Simulation summary

crystal & space group & case & theory & remark & result \\
\hline
low-density amorphous InGaZnO4 (5.53 g/cm³) & - & Zn atom (bonded to 4 O; 3.82 Å from the defect) at an O vacancy (charge +2; the missing O was bonded to 2 In and 1 Ga; nearest metals In at 2.2 Å, Ga at 2.3 Å, In at 2.4 Å, In at 3.3 Å and Ga at 3.6 Å) & HSE06 on r2SCAN geometries & such values missed their lab check; a learned potential made the glass & quadrupole coupling C_Q of ⁶⁷Zn 21.0 MHz \\
the gas-phase dissociative electron attachment e⁻ + Al(iPr)Cl → AlCl⁻ + iPr & - & - & r2SCAN-D4//ωB97X-D3(BJ) & not checked against measurements & thermochemical threshold energy at 0 K 0.81 eV \\
H in place of O at the 180° domain wall on (010) in polar orthorhombic (Pca21) Hf0.5Zr0.5O2 & - & with the tetragonal pattern reversed and the polar layers in register, which is locally Pbca, cations ordered in planes that alternate along c, charge +1, defect at (0.25, 0.75, 0.25) of the non-polar parent's cell, 3-fold O site, one defect per 53 Å² of wall & LDA on r2SCAN+rVV10 geometries & not checked against measurements; uncorrected for its images' field, which can attract the wall & binding energy to the wall (positive if they attract) 0.004 eV; size of its energy difference between the two domains 0.001 eV \\
aqueous cleavage of the B-O bond of [B(OH)3-OH]⁻ by H2O2 (keeping its O-O bond) & - & 3 further explicit waters, etchant at 1 mol/L, dissociative path & DLPNO-CCSD(T)/CBS//B3LYP-D4 plus ωB97M-V/SMD solvation & this method missed its lab check; the change with temperature is unreliable & log10 of the Eyring rate per bond in s⁻¹ (80 °C, 1 mol/L of etchant) 3.2 \\
amorphous HfO2 with 6.7 OH per nm² & - & reaction C4H4N* + H2O → pyrrole + OH* at a full inhibitor layer of pyrrole (bound by pyrrole + OH* → C4H4N* + H2O; 3.3 per nm²), 1.19 nm² cell & optB88-vdW//r2SCAN+rVV10 & r2SCAN+rVV10 missed its lab check on layers' densities and losses; one patch of a glass that a learned potential made & reaction energy (from the separated reactants to the adsorbed products) -1.20 eV; reaction energy (from the separated reactants to the separated products) -0.23 eV; desorption energy of the gaseous product 0.97 eV \\
substitutional fluorine impurity (F_O) in amorphous In-Ga-Zn-O of composition In:Ga:Zn = 4:2:3 & - & at an O site originally bonded to In at 2.05 Å, In at 2.10 Å, In at 2.11 Å, Fermi level at the conduction band minimum, against ½F2 and ½O2 & DD-PBE0 & a learned potential made the glass; not checked against measurements; one site in one model & formation energy (charge +1) -0.74 eV; formation energy (charge -1) -0.09 eV \\
dititanium nitride & P4_2/mnm & Ta diffusion by exchange with a vacancy, on Ti's site, paired with a vacancy of Ti & optB86b-vdW on r2SCAN geometries & the same calculation in r2SCAN missed its lab check & activation energy of diffusion at a fixed vacancy concentration 2.80 eV \\
oxygen interstitial (O_i) in a-In-Ga-Zn-O with In:Ga:Zn = 3:2:1 & - & charge 0, as a peroxide ion, with O bonded to In at 2.13 Å, In at 2.27 Å, and O bonded to In at 2.23 Å, In at 2.25 Å, In at 2.34 Å & r2SCAN & a learned potential made the glass & O-O bond length 1.505 Å; highest harmonic wavenumber of the defect's atoms, with the host held 869 cm-1; mean Bader charge of that O -0.72 e \\
perovskite SrTiO3 with 1 La for Sr and 1 Al for Ti in 4 formula units & - & lowest arrangement found, (110) film at 0% biaxial strain, space group P1, pseudocubic axes a ≤ b, single domain at 0 K and fixed strain & r2SCAN+rVV10 with PBEsol's Born charges and ε∞ & this method missed its lab check; a very soft mode makes the permittivity uncertain normal to the film; for one orientation of the dopants; the cell is polar, so this may be a frozen ferroelectric's response; its symmetry isn't settled; omits the quantum motion that keeps real SrTiO3 non-polar & lowest principal static permittivity 53.6; middle principal static permittivity 98.9; highest principal static permittivity 259 \\
gaseous ZrF(NMe2) & - & name: (dimethylamido)fluorozirconium & PBE0-D3(BJ)//ωB97X-D3(BJ) & the singlet is spin-contaminated, so the true gap may differ much; a ground state's spin is unsure & electronic energy of the singlet relative to the triplet 0.08 eV \\
amorphous organosilicate dielectric (SiCOH) averaging 0.33 methyl groups per silicon atom (simulated as Si30C10O55H30) & - & one HCl molecule, at one cell's bottleneck, centred 1.13 Å from the nearest atom of the undisturbed glass, closest contact H to O 1.73 Å & transition-state theory on r2SCAN+rVV10 & not checked against measurements; the glass is a bond-switching model; the top is approximate, as no saddle converged; uncertain by an order of magnitude or more; a real film may be far more permeable & log10 of the permeability in mol/(m s Pa) (that cell's, dilute gas, 200 °C) -20.0; log10 of the permeability in mol/(m s Pa) (that cell's, dilute gas, 400 °C) -18.5 \\
gas-phase reaction Pd(acac)2 + H2 → PdH(acac) + Hacac & - & acac: acetylacetonato & PBE0-D3(BJ) & not checked against measurements & reaction enthalpy at 298 K 137.4 kJ/mol; reaction entropy at 298 K and 1 bar 101 J/(mol K) \\
dimerized Si(100)-(2×1) surface saturated with one H atom per dimer atom & - & reaction Si-H* + HfCp(NMe2)3 → Si-Hf(C5H5)(NMe2)2* + HNMe2 (HfCp(NMe2)3 = (cyclopentadienyl)tris(dimethylamido)hafnium), 1.18 nm² cell & ωB97M-V//r2SCAN+rVV10 & r2SCAN+rVV10 missed its lab check on barriers & activation barrier (from the adsorbed state) 0.78 eV; transition-state energy (relative to the separated reactants) -0.03 eV \\
near-interface oxygen vacancy in a-ZrO2/a-Al2O3 & - & 0.3 Å into the amorphous Al2O3 from interface 2, at a site bonded to 1 Al + 2 Zr, Fermi level at the VBM of amorphous ZrO2, against O2 molecules & r2SCAN & one site in one model; the defect moves or rebonds away from this site; not converged with the cell's size; a lower structure may be missing; not checked against measurements & formation energy (charge +2) -1.51 eV \\
clean NiAl(110) slab & - & C atom (bonded to 3 H and N; one of 3 alike) of intact adsorbed NMe3, coverage 1.08 per nm² & PBEsol ΔSCF on r2SCAN+rVV10 geometries & not checked against measurements; the hole is probably overscreened in this small cell & core-level C 1s binding-energy shift (relative to C bonded to 3 H and N in gaseous NMe3, after adding the adsorbate-free surface's work function) -0.53 eV \\
Al adatom on the Ca-terminated C15 Al2Ca(111) surface & - & top atoms shifted to the lowest form found in the cut's own cell & r2SCAN & not checked against measurements; uses lower magnetic states in which it wasn't relaxed; this form of the face wouldn't be stable in equilibrium & Vineyard attempt frequency 4.1 THz; magnitude of the saddle's imaginary frequency 2.3 THz \\
antipolar orthorhombic (Pbca) ZrO2 with Al on 6.25% of the cation sites, Ce on 3.12% of the cation sites and compensating vacancies on 1.56% of the O sites & - & stress-free, one quasi-random Zr29Al2CeO63 cell & r2SCAN+rVV10 & not checked against measurements & energy relative to the polar Pca21 phase -2.7 meV per formula unit \\
Si-terminated C54-TiSi2(111) surface with one Si atom at 3.1 Å depth replaced by F & - & axes a < b < c & RPBE on rescaled rev-vdW-DF2 geometries & the same calculation in rev-vdW-DF2 missed its lab check on pure metals; the clean surface is partly reconstructed & substitution energy (F taken from gaseous HF minus ½ H2, Si returned to solid Si) 1.85 eV; segregation energy (from the like site 4.4 Å deep, negative if this site is favored) -0.41 eV \\
MoO2(C2H5)F* + H* → MoO2F* + C2H6* on Mo(110) & - & - & optB88-vdW//rev-vdW-DF2 & this method puts whole depositions too far uphill & reaction energy (each species adsorbed separately) 0.18 eV \\
one aluminum atom on an unsupported 1H-phase TaS2 monolayer with one sulfur vacancy on the upper side & - & where it lands from below & rev-vdW-DF2 & the same calculation in r2SCAN+rVV10 missed its lab check & height above the sheet's mid-plane -3.17 Å \\
amorphous 4:1:1 indium-gallium-zinc oxide & - & O atom (bonded to 3 In and 1 Zn; 3.50 Å from the defect) at an O vacancy holding one H (charge +1; as H on metal; the missing O was bonded to 4 In; nearest metals In at 2.0 Å, In at 2.1 Å, In at 2.2 Å, In at 2.8 Å and In at 3.7 Å) & r2SCAN & such values missed their lab check; a learned potential made the glass & quadrupole coupling C_Q of ¹⁷O 1.50 MHz; field-gradient asymmetry η 0.46 \\
gaseous tantalum pentachloride (TaCl5) & - & Cl atom (bonded to Ta; Cl-Ta 2.27 Å; one of 3 alike), isolated molecule & RPBE ΔSCF on r2SCAN+rVV10 geometries & its lab check passed, but lacked some of these elements & core-level Cl 2p3/2 binding energy (from the vacuum level, calibrated to one measured line) 206.13 eV; core-level Cl 2p3/2 binding-energy shift (relative to Cl bonded to H in gaseous HCl) -1.26 eV \\
4H-carborundum & - & O_i-F_i pair, in its lowest form at each charge & DD-r2SCAN & not checked against measurements & transition level above valence band (+1/-1) 1.18 eV; pressure coefficient of the transition level's height above the valence band (+1/-1) 0 meV/GPa; pressure coefficient of the transition level's depth below the conduction band (+1/-1) 3 meV/GPa \\
[ZrF3(H2O)5]⁺ in aqueous solution & - & distorted square antiprismatic, singlet & B3LYP-D4/C-PCM with no outer waters & - & highest harmonic wavenumber 3829 cm-1 \\